Calculated properties

At the r2SCAN+SOC level, the MgPt₅Ag₂(100) surface (No. 139) (film thickness 9.8 Å) (remark: doubtful: it includes the strain energy of another functional's geometry) shows a surface formation energy of 1.73 J/m2.
According to HSEsol, the neutral point defect V_{Nb} (site 3 of 3) in Hf₅Nb₃CN₇ (No. 6) (32-atom host supercell) has a density of states N(E) averaged over approximately E_F ± 0.4 eV of 0.229 states/eV per atom.
At the r2SCAN meta-GGA level, the HfMoGe(001) surface (No. 62) (film thickness 12.4 Å) shows a surface formation energy of 2.29 J/m2.
At the vdW-DF3-opt2 level, a sheet of Zr3S2Se3Te shows an EA of 5.26 eV.
According to r2SCAN+D4, the ordered Mg₀.₄Cd₀.₆S(100) surface (No. 44) (film thickness 8.1 Å) has an EA of 3.71 eV.
At the DFT (PBEsol) level, the point defect S_{O} (5-fold site) in Ruddlesden–Popper NaPrTiO₄ (12.5% S doping) shows a lattice parameter a of 3.758 angstrom, a c-axis lattice parameter of 13.60 angstrom, a mean shortest interatomic distance from the doping site of 2.730 angstrom and an atomic volume change ΔΩ/Ω_0 of 8.068 %.
According to optB86b-vdW, Ti substituting for Co in B20 CoSi (P213) (1 in 16) (remark: doubtful: it includes the strain energy of another functional's geometry) has a substitution energy E_sub of 1.68 eV.
According to DFT (PBEsol), the point defect Ga_{Ge} in Pd₆Cu₂Ge (No. 12) (1/4 substitution) has a density of states N(E) averaged over approximately E_F ± 0.4 eV of 0.599 states/eV per atom.